With r²SCAN, we obtain for a neutral hydrogen interstitial defect in W2BiAgO8 (C2/m) (cell size N_atoms = 24) a net spin moment of the cell of 1 μB.